Simulation summary

compound	case	theory	remark	infrared intensity per cell for polarization perpendicular to the surface [km/mol]
Si(111), with one H on each top Si atom	band of the antisymmetric deformation of CH3 bonded to C (mixed with the scissor of CH2 bonded to C and N; 7 modes per cell) at the reacting site after the step Si-H* + Hf(NEtMe)4 → Si-Hf(NEtMe)3* + HNEtMe, 1.2 nm² cell	GGA-PBEsol	not checked against measurements; the product may have lower forms	1.8
low-cristobalite SiO2(101) (NH2 coverage: 4.9 nm⁻²)	band of the antisymmetric deformation of CH3 bonded to C (mixed with the scissor of CH2 bonded to C and N; antisymmetric deformation of CH3 bonded to N; 7 modes per cell) at the reacting site after the step N-H* + Hf(NEtMe)4 → N-Hf(NEtMe)3* + HNEtMe, 1.6 nm² per periodic cell	r2SCAN+rVV10	not checked against measurements; one of several forms of this termination; the product may have lower forms	6.6